Calculated properties

Sc₃Zn₄SnSi [P-6]; DFT-PBEsol; DOS within ~0.4 eV of E_F: 0.397 states/eV per atom; G_VRH: 63.82 GPa; Hill Young's modulus E_H: 156.4 GPa; highest Γ-point phonon frequency of the simulation cell: 329.8 1/cm; formation energy referenced to the P-62m phases of Sc₃Zn₄Si₂ and Sc₃Zn₄Sn₂: 4.400 meV per atom; Voigt-Reuss-Hill Poisson ratio ν_VRH: 0.225
FeCoP₄ [P2/m], antimony atom occupying a phosphorus lattice site (SbP) (next to 2 Co, 1 Fe and 1 P), 1 in 16; r2SCAN+rVV10; DOS within ~0.4 eV of E_F: 0.143 states/eV per atom; degree of spin polarisation around E_F: 30.09 %; net spin magnetization integrated over the cell: 2 μ_B; largest single-site spin moment (m_max): 0.866 μ_B
6R-TaSe2 [R3m]; DFT (LDA); DOS within ~0.4 eV of E_F: 0.563 states/eV per atom
AgCu₂SbSe₄ [I-42m]; r2SCAN+SOC; DOS within ~0.4 eV of E_F: 0.223 states/eV per atom
FeCo [Pmma]; EV93; DOS within ~0.4 eV of E_F: 1.471 states/eV per atom; degree of spin polarisation around E_F: -26.56 %; largest single-site spin moment (m_max): 2.401 μ_B; vs lab value: FeCo (Pm-3m): ordered moment = 2.8 μB (for Fe, ordered alloy, approximate, neutron diffraction and magnetization)
Ca₃Ni₄Si₄ [I-43m], neutral nickel-on-silicon antisite (NiSi), 33-atom cell; HISS (remark: doubtful: the average over energy may be far from the value at the Fermi level itself, and can even change the other way); DOS within ~0.4 eV of E_F: 0.402 states/eV per atom
Pd5Al2 [P-1], neutral Pd-on-Al antisite, 28-atom cell; DFT (LDA); DOS within ~0.4 eV of E_F: 0.464 states/eV per atom
Mg₃Zn₈Al [Cm], neutral aluminum-on-zinc antisite (AlZn) (site 2 of 4), 36-atom cell; DFT-HSE06; DOS within ~0.4 eV of E_F: 0.252 states/eV per atom
LaCu₄AsP₂ [P4/nmm]; DFT-r2SCAN; DOS within ~0.4 eV of E_F: 0.169 states/eV per atom
Ba₂SrAg₂ [P4/mbm], neutral strontium-on-barium antisite (SrBa), 30-atom cell; DFT-r2SCAN; DOS within ~0.4 eV of E_F: 0.754 states/eV per atom
L12 PtNi₃ [Pm-3m], silicon atom occupying a nickel lattice site (SiNi), 1 in 24; DFT-r2SCAN; DOS within ~0.4 eV of E_F: 1.091 states/eV per atom; degree of spin polarisation around E_F: -69.98 %; largest single-site spin moment (m_max): 0.920 μ_B
Sc₆ZrS₈ [Fm-3m]; DFT-PBEsol; DOS within ~0.4 eV of E_F: 0.506 states/eV per atom